DFT results

SiGe (F-43m) with V on 3.12% of the Si sites (7.3×10²⁰ cm⁻³), ordered alloy, periodic array of neutral dopants, at the undoped r2SCAN lattice, no spin-orbit coupling | r²SCAN (remark: not checked against measurements) | mean energy of the minority-spin V d level in the conduction band relative to the VBM: 2.40 eV | lower band edge of the minority-spin V d states inside the conduction band, above E_V: 1.57 eV | maximum energy of the minority-spin V d level within the conduction band above the VBM: 3.24 eV | fractional occupation of the conduction-band V d level in the minority spin channel: 0.0 % | minority-spin V d conduction-band level weight on V: 36 %